r2SCAN meta-GGA run on CdSnAsSb (I212121, no. 24) finished: formation energy = -0.13 eV/atom
r2SCAN+D3(BJ) run on CuCl3 (C2/m, no. 12) finished: lattice constant a = 5.953 Å, lattice constant b = 10.28 Å, lattice constant c = 5.975 Å, density = 3.258 g/cm³, mean distance to the nearest neighbour = 2.328 Å, β of the conventional cell = 108.7 °
PET-OMat-S (machine-learned potential) run on KBaV2O6 (Fm-3m, no. 225) finished: bulk modulus = 159 GPa
DFT (PBEsol) run on B2 RhGa finished: density of states within about 0.2 eV of the Fermi level = 0.411 states/eV per atom, mean Fermi velocity = 4.565 10⁵ m/s
PET-OMat-S (machine-learned potential) run on Li2SrTe2 (P-3m1, no. 164) finished: volume = 29.1 Å³/atom
DFT (PBEsol) run on La2Ga2Te3Se (Pm, no. 6) finished: hole mass (harmonic mean over directions) = 0.249 m_e, shear modulus (Hill average) = 36.87 GPa, Young's modulus (Hill average) = 91.23 GPa, highest zone-centre vibration of the computed cell = 191.7 cm⁻¹, energy of mixing from LaGaSe2 and LaGaTe2 in the Pmc21 structure = -0.498 meV/atom, Poisson's ratio (Hill average) = 0.237
HSE06 hybrid DFT run on Hg4SSeTe2 (P3m1, no. 156) finished: theoretical band gap = 0.00 eV
PET-MAD-S 1.6 (machine-learned potential) run on Sc4AuZn3 (P4/mmm, no. 123) (remark: without LO-TO splitting) finished: highest zone-center phonon frequency = 233 cm-1
r2SCAN meta-GGA run on CaHgZn2Te4 (I-4, no. 82) finished: formation energy = -0.70 eV/atom
r2SCAN+D3(BJ) run on LaSc2F3At6 (Cm, no. 8), lattice parameters set to LaY2F3At6 values (remark: doubtful: a control may not isolate what it is meant to, or may not be quite as described; without LO-TO splitting) finished: highest zone-center phonon frequency = 284 cm-1
PET-MAD-S 1.6 (machine-learned potential) run on InScAl3N5 (R3m, no. 160) (remark: without LO-TO splitting) finished: highest zone-center phonon frequency = 817 cm-1
rVV10 run on CaSr2Br6 (R-3m, no. 166) finished: hole mass (harmonic mean over directions) = 0.953 m_e, shear modulus (Hill average) = 8.06 GPa, Young's modulus (Hill average) = 20.94 GPa, elastic constant C11 = 36.08 GPa, elastic constant C12 = 11.77 GPa
r2SCAN meta-GGA run on BaPtInSn2 (Imm2, no. 44) finished: formation energy = -0.73 eV/atom
MACE-MPA-0 (machine-learned potential) run on ZnInGaTeS3 (P1, no. 1) finished: formation energy = -0.59 eV/atom
DFT (PBEsol) run on Ir2Pt (I4/mmm, no. 139) finished: phonon-limited resistivity at 300 K = 7.5 μΩ cm
vdW-DF2 run on Al2NP (P3m1, no. 156) finished: elastic Debye temperature = 652.6 K
HSE06 hybrid DFT run on TiRu5Si4 (P4/mmm, no. 123) finished: bulk modulus = 280 GPa
r2SCAN meta-GGA run on Nb5As2P3 (P-6m2, no. 187) finished: density = 7.063 g/cm³, mean distance to the nearest neighbour = 2.560 Å, lattice constant a = 3.369 Å, lattice constant c = 16.92 Å, mean distance from the Nb site to its 6 nearest neighbours = 2.578 Å
HSE06 hybrid DFT run on CsKF2 (R-3m, no. 166), lattice parameters set to RbKF2 values finished: theoretical smallest direct gap = 8.023 eV
r2SCAN meta-GGA run on SrH2GeO2BrCl (Cm, no. 8) finished: theoretical band gap = 3.09 eV
AM05 run on GaBNP (P3m1, no. 156) (remark: doubtful: it includes the strain energy of another functional's geometry) finished: formation energy = -0.08 eV/atom
HSEsol run on SrCaAl (P4/nmm, no. 129) finished: density of states within about 0.2 eV of the Fermi level = 0.635 states/eV per atom
SG4 run on MgZnSn2P3Sb (P1, no. 1) finished: volume = 25.3 Å³/atom
SCAN+rVV10 run on NbMoS3Se (P3m1, no. 156), +1.5% [11-20] uniaxial strain, lateral dimensions fixed finished: density of states within about 0.2 eV of the Fermi level = 0.484 states/eV per atom, energy relative to the unstrained cell = 2.255 meV/atom, uniaxial stress, positive in tension = 2.548 GPa